{"compound": "CrCoPt6", "space_group": "P4mm, no. 99", "system": "-2% (001) biaxial strain", "method": "HSEsol", "calculated energy gap [eV]": 0.00}
{"compound": "Mg3MoO6", "space_group": "C2/m, no. 12", "method": "HSE06 hybrid DFT", "calculated energy gap [eV]": 3.19}
{"compound": "Pb5Se4Te", "space_group": "P3m1, no. 156", "method": "r2SCAN meta-GGA", "calculated energy gap [eV]": 1.01}
{"compound": "Cs2Ag2ZrSe4", "space_group": "C222", "method": "DD-RSH-CAM", "calculated energy gap [eV]": 3.45}
{"compound": "TiAl2", "space_group": "Cmcm", "method": "r2SCAN meta-GGA", "calculated energy gap [eV]": 0.00}
{"compound": "TaGaO2", "space_group": "R-3m", "system": "on the lattice of VGaO2", "method": "r2SCAN meta-GGA", "calculated energy gap [eV]": 0.00}
{"compound": "lanthanum phosphide", "space_group": "Fm-3m, no. 225", "system": "with the lattice vectors of AmP", "method": "HSE06 hybrid DFT", "calculated energy gap [eV]": 0.00}
{"compound": "SrIr2In9", "space_group": "P6/mmm, no. 191", "system": "-1.2% (11-20) biaxial strain", "method": "SG4", "calculated energy gap [eV]": 0.00}
{"compound": "Y3Ir2AgIn3", "space_group": "P-62m, no. 189", "method": "optB88-vdW", "calculated energy gap [eV]": 0.00}
{"compound": "PuMn2", "space_group": "P63/mmc, no. 194", "method": "TASK", "remark": "doubtful", "calculated energy gap [eV]": 0.00}
{"compound": "Mo2TiSiC4", "space_group": "P3m1, no. 156", "method": "DFT-LDA", "calculated energy gap [eV]": 0.00}
{"compound": "MnAsS4", "space_group": "C2/m", "system": "spins up-up-down", "method": "DFT-LDA", "calculated energy gap [eV]": 0.00}
{"compound": "InScB2N4", "space_group": "P3m1", "system": "on the lattice of InAlB2N4", "method": "HSE06 hybrid DFT", "calculated energy gap [eV]": 2.72}
{"compound": "NaSr2Fe2N3", "space_group": "C2/c, no. 15", "system": "-3% [100] uniaxial strain", "method": "r2SCAN meta-GGA", "calculated energy gap [eV]": 0.88}
{"compound": "MgAl2O4", "space_group": "Cmcm", "method": "evGW0@r2SCAN", "calculated energy gap [eV]": 8.56}
{"compound": "Rb2AsGeH", "space_group": "P21/m", "method": "evGW0@PBEsol", "calculated energy gap [eV]": 1.14}